{"formula": "α-quartz SiO2(0001) with a geminal silanol density of 9.7 × 10^14 OH/cm²", "case": "etch step (*O)2Si(OH)2 + HF(g) → (*O)SiF(OH)2 + *OH (HF breaking the Si-O back bond, with a neighbouring group of the surface as the proton's relay), 1.44 nm² surface cell", "xc": "ωB97M-V//r2SCAN+rVV10 with a CCSD(T) cluster correction", "remark": "r2SCAN+rVV10 missed its lab check on barriers; a higher saddle may lie on the way", "Ea from the adsorbed state [eV]": 1.92, "transition-state energy relative to the separated reactants [eV]": 1.47, "reverse barrier [eV]": 0.93}
{"formula": "Si(100)-(2×1), with one Cl on each dimer atom", "case": "reaction Cl* + B2H6 → H* + B2H5Cl, 1.18 nm² cell", "xc": "r2SCAN+rVV10", "remark": "this method missed its lab check on barriers", "activation barrier relative to the adsorbed state [eV]": 1.87, "transition-state energy relative to the separated reactants [eV]": 1.68}
{"formula": "β-Si3N4(0001) with surface group densities of 6.0 nm⁻² (OH) and 6.0 nm⁻² (NH)", "case": "reaction O-H* + Hf(MeCp)2Me(OMe) → O-Hf(MeCp)2(OMe)* + CH4 (Hf(MeCp)2Me(OMe) = methoxo(methyl)bis(methylcyclopentadienyl)hafnium), 1.50 nm² supercell", "xc": "rev-vdW-DF2//r2SCAN+rVV10", "remark": "r2SCAN+rVV10 missed its lab check on barriers; a lower path may exist; the slab has a lower form", "activation barrier relative to the adsorbed state [eV]": 0.82, "transition-state energy relative to the separated reactants [eV]": -0.15}
{"formula": "H-covered Si(001)-2×1, with its top layer of Ge", "case": "reaction H* + H* → H2(g) (recombinative desorption) with one atom from each of two neighbouring top atoms that aren't dimerised (GeH-H and GeH-H), 2.36 nm² surface cell", "xc": "HSE06-D3(BJ)//r2SCAN+rVV10 with a ωB97M-V cluster correction", "remark": "r2SCAN+rVV10 missed its lab check on barriers; a lower path may exist", "activation energy barrier (Ea) [eV]": 2.25, "reverse barrier from the adsorbed products [eV]": 2.28}